Computed values

PBEsol run on Ti2VRuN4 in P-6m2 finished: formation energy per atom = -0.99 eV per atom
PBEsol run on In3P2Sb in I4/mmm finished: formation energy per atom = 0.05 eV per atom
r2SCAN run on Mn3Sn2 in Pnma, -0.75% biaxial strain in the (001) plane finished: total magnetic moment per atom = 1.86 μB/atom
mBJ run on ordered Al2Se2Te0.5S0.5 in Pmm2, orthorhombic, -3% (100) biaxial strain finished: reciprocal of the direction-averaged inverse hole effective mass = 1.775 m_0